Simulation summary

With PBEsol, we obtain for polar orthorhombic (Pca21) HfO2 with Co on 3.12% of the cation sites and compensating vacancies on 1.56% of the O sites (stress-free, one quasi-random Hf31CoO63 cell, uniform polarization reversal through the tetragonal structure) (remark: not checked against measurements) a switching barrier E_b of 63.5 meV per formula unit, an energy difference between the reversed and initial states at fixed dopant positions of 9.7 meV per formula unit and a half of the polarisation reversal 2P_s along the c-axis of 50.5 μC/cm².

Calculations on the reaction O-H* + HfCl4 → O-HfCl3* + HCl at a full inhibitor layer of tris(dimethylamino)(methyl)silane (bound by SiMe(NMe2)3 + H* → SiC5H15N2* + C2H7N; 1.4 per nm²), less one molecule per cell, on amorphous SiO2 with 4.1 OH per nm² (1.45 nm² cell) with optB88-vdW//r2SCAN+rVV10 (remark: not checked against measurements; one patch of a glass that a learned potential made; the slab has a lower form) yield a transition-state level, with the zero of energy at the separated reactants of -0.86 eV, an activation energy from the adsorbed state of 0.60 eV, a change in transition-state energy on inhibition, inhibited minus uninhibited, most favourable site on each surface of -0.17 eV, a reaction energy to the adsorbed products, relative to the separated reactants of -1.24 eV and an E(separated products) − E(separated reactants) of -0.72 eV.